Q: What does r²SCAN give for GeB4O7 (space group P-1)?
A: The net spin moment is 0.00 Bohr magnetons per atom.

Task: estimate the r²SCAN result for LuAg$_{4}$Sc$_{3}$S$_{8}$(01-12) surface (space group R3m).
Answer: γ$_{surf}$ 0.47 J m-2

Q: What does r²SCAN give for Cd$_{2}$Cr$_{3}$IrS$_{8}$(01-12) surface (space group R-3m) (remark: may be polar)?
A: The γ$_{surf}$ is 0.95 J m-2.

Q: What does r²SCAN give for Co$_{2}$IrPt(010) surface (space group Cmcm) (slab: large)?
A: The O adsorption energy (r2SCAN) is -0.01 eV.

Q: What does GGA-PBEsol give for a neutral N vacancy in Pa4ZrN5 (space group I4/m) (N-rich)?
A: The formation enthalpy is 4.33 eV.

Q: What does a search for hops corrected in HSE06 (with a learned potential, which alone relaxed some or all structures) give for pyrochlore La$_{2}$Ti$_{2}$O$_{7}$ (ion: O, by: vacancy, directions: 3)?
A: The activation energy for oxygen migration in all three dimensions by the vacancy mechanism, calculated with HSE06 is 0.24 eV.

Q: What does r²SCAN give for Co$_{5}$Ni$_{2}$Pt$_{5}$(201) surface (space group P-1)?
A: The γ$_{surf}$ is 1.86 J m-2.

Q: What does r²SCAN give for LiMg$_{2}$AlF$_{8}$(110) surface (space group P-42$_{1}$m)?
A: The γ$_{surf}$ is 0.76 J m-2.

Q: What does r²SCAN give for Sc$_{7}$CrO$_{12}$(11-1) surface (space group C2/c)?
A: The r2SCAN-calculated energy of nondissociative adsorption of H$_{2}$ is -0.13 eV.

Q: What does r²SCAN give for hermannroseite (CaCu(PO$_{4}$)(OH)) (remark: the magnetic order is undecided)?
A: The largest local moment is 0.69 Bohr magnetons, the spontaneous magnetization is 0.13 T and the FM stabilisation energy against the most favourable competing order is 0.0 meV per magnetic atom.

Q: What does r2SCAN+rVV10 give for CuSbS$_{3}$ (space group R-3)?
A: The net spin moment is 0.00 Bohr magnetons per atom.

Q: What does r²SCAN give for ThPd3Au4 (space group P4mm)?
A: The mass density is 15.29 g/cm3, the E$_{hull}$ (compound itself excluded from the hull) is 53 meV/atom, the atomization energy per atom is 4.47 eV/atom and the density of states at the Fermi energy is 0.21 per eV per atom.

Q: What does r2SCAN+D4 give for Li$_{2}$H$_{3}$IO$_{6}$ (space group Cm)?
A: The mass density is 3.67 g/cm3 and the E$_{hull}$ (compound itself excluded from the hull) is 7 meV/atom.

Q: What does r²SCAN give for KTlLa$_{4}$O$_{4}$Te$_{3}$ (space group C2/m)?
A: The mean atomic volume is 25.3 Å^3/atom.

Q: What does r2SCAN+rVV10 give for the neutral Se vacancy in K$_{4}$Hg$_{2}$PoSe (space group R-3m)?
A: The net magnetic moment of the vacancy supercell relative to the pristine supercell is 0.00 Bohr magnetons.

Task: estimate the r2SCAN+rVV10 result for CsLiHfSe$_{3}$ (space group Cmcm).
Answer: net spin moment 0.00 Bohr magnetons per atom